According to hybrid DFT (HSE06), Ti₃La₂O₉ (space group I23, cubic) has a calculated least direct gap of 3.46 eV.
According to DFT (r2SCAN), Nb₃SrBr₉ (space group P-1, triclinic) has an energy of formation of -1.37 eV per atom.
At the r2SCAN+rVV10 level, the (11-20) surface plane of Mo₂SeS₃ (space group P3m1, trigonal) shows a surface energy of 2.04 J/m².
At the DFT (r2SCAN) level, La2ScTiGe2 (space group Immm) shows a bulk modulus of 66 GPa.